First-principles data

LaBr2 in R3m by HSE06+D3(BJ) (remark: doubtful: the average over energy may be far from the value at the Fermi level itself, and can even change the other way) -> electronic DOS in a window of about ±0.2 eV centered on the Fermi energy 1.209 states/eV per atom
Y<sub>2</sub>NiMg in No. 123 by r2SCAN -> electronic DOS in a window of about ±0.2 eV centered on the Fermi energy 0.648 states/eV per atom, isotropically averaged Drude plasma energy 4.131 eV, in-plane Drude plasma frequency 4.427 eV, ω<sub>p</sub> ∥ c 3.463 eV, direction-averaged ρλ 14.54 10⁻¹⁶ Ω m², ab-plane ρ × λ 13.61 10⁻¹⁶ Ω m²
ZnIn2 in Cmmm, on the lattice of MgIn2 by PBEsol -> electronic DOS in a window of about ±0.2 eV centered on the Fermi energy 0.428 states/eV per atom, isotropically averaged Drude plasma energy 10.07 eV, direction-averaged ρλ 7.061 10⁻¹⁶ Ω m²
Mg<sub>2</sub>Cu<sub>3</sub>In in No. 65 by r2SCAN -> electronic DOS in a window of about ±0.2 eV centered on the Fermi energy 0.202 states/eV per atom
Zr<sub>4</sub>InN<sub>2</sub>S in No. 187, on the lattice of Zr4InC2S by mBEEF -> electronic DOS in a window of about ±0.2 eV centered on the Fermi energy 0.417 states/eV per atom
CaGeN in No. 129 by SCAN -> electronic DOS in a window of about ±0.2 eV centered on the Fermi energy 0.164 states/eV per atom
Ge<sub>2</sub>Si<sub>2</sub>C in No. 160, +1.2% biaxial strain in the (0001) plane by LDA -> electronic DOS in a window of about ±0.2 eV centered on the Fermi energy 0.107 states/eV per atom, E<sub>strained</sub> − E<sub>unstrained</sub> 2.750 meV atom⁻¹, ⟨σ<sub>∥</sub>⟩ (tension positive) 2.344 GPa
A15 V3Ir in Pm-3n, -1.5% uniaxial strain along [001] by r2SCAN -> electronic DOS in a window of about ±0.2 eV centered on the Fermi energy 0.521 states/eV per atom, E<sub>strained</sub> − E<sub>unstrained</sub> 4.175 meV atom⁻¹, tension-positive uniaxial stress -6.627 GPa
CoTeI in No. 59, +1.6% uniaxial strain along [100] by LDA -> electronic DOS in a window of about ±0.2 eV centered on the Fermi energy 0.491 states/eV per atom, E<sub>strained</sub> − E<sub>unstrained</sub> 2.427 meV atom⁻¹, tension-positive uniaxial stress 1.941 GPa
In3SbTe2 in Immm by optB88-vdW -> electronic DOS in a window of about ±0.2 eV centered on the Fermi energy 0.317 states/eV per atom
Si<sub>4</sub>C<sub>3</sub>Ge in No. 215, +3% biaxial strain in the (001) plane, other dimensions held by LDA (remark: doubtful: the k-mesh, or the interpolation on it, may be too coarse) -> electronic DOS in a window of about ±0.2 eV centered on the Fermi energy 0.129 states/eV per atom
Ta<sub>2</sub>W<sub>4</sub>Mo in No. 166 by r2SCAN+SOC -> electronic DOS in a window of about ±0.2 eV centered on the Fermi energy 0.357 states/eV per atom